Simulation summary

With PBEsol, we obtain for a P(Sb) center (site 3 of 3) in As2 Ga4 In1 Sb3 (R3m) (1 of 9 replaced) (remark: doubtful: it relaxed to a cell whose proportions differ from the given one's by over 8%) a mean density of states in a window of roughly ±0.4 eV centred on EF of 0.040 states/eV per atom.

Calculations on a Nb(Sc) center (12-fold site) in Sc6 Si1 Sn2 (P31m) (1 of 18 replaced) with optB88-vdW yield a mean density of states in a window of roughly ±0.4 eV centred on EF of 1.288 states/eV per atom.

With PBEsol, we obtain for an Ag(Ti) center in h-TiAl₂ (12.5% Ag-doped) a mean density of states in a window of roughly ±0.4 eV centred on EF of 0.479 states/eV per atom.

Calculations on a neutral Cu-on-Ge antisite in Pt2Cu5Ge (Pbam) (32-atom cell) with HISS yield a mean density of states in a window of roughly ±0.4 eV centred on EF of 0.212 states/eV per atom.

With PBEsol, we obtain for Co2 Zn1 Zr1 (P4/mmm) a mean density of states in a window of roughly ±0.4 eV centred on EF of 0.330 states/eV per atom.

Calculations on Nb substituting for Si in Ti3C2Si (P63/mmc) (1 in 8) with HSE06 yield a mean density of states in a window of roughly ±0.4 eV centred on EF of 0.286 states/eV per atom.

Calculations on a Nb(Sc) center (14-fold site) in Mg5 Sc3 (Cmmm) (1 of 12 replaced) with r2SCAN yield a mean density of states in a window of roughly ±0.4 eV centred on EF of 0.774 states/eV per atom.

Calculations on Nb4 Pd5 (I4/mmm) with r2SCAN+SOC yield a mean density of states in a window of roughly ±0.4 eV centred on EF of 0.785 states/eV per atom.